Computed values

PET-MAD-S 1.6 (machine-learned potential) gives F6 K3 Zn1 (No. 2) (+3% biaxial strain in the (001) plane, other dimensions held) an energy relative to the unstrained cell of 7.406 meV/atom and a mean in-plane stress, positive in tension of 2.243 GPa.
PET-MAD-S 1.6 (machine-learned potential) predicts that Al1 As1 In2 P2 (No. 156) (-1.5% biaxial strain in the (0001) plane) has an energy relative to the unstrained cell of 4.877 meV/atom and a mean in-plane stress, positive in tension of -2.164 GPa.